We ran r2SCAN+rVV10 on the reaction O-Si(OEt)3* + O3 → O-Si(OEt)2(OCHMe-OOOH)* (oxidant's insertion; following O-H* + Si(OEt)4 → O-Si(OEt)3* + EtOH; the grafted Si is bonded to one O of the surface) on α-cristobalite SiO2(101) with 4.9 single silanols per nm² (1.63 nm² cell) and found that its Bader charge of reacting C (TS) is 0.51 e and its Bader charge of reacting H (TS) is 0.32 e.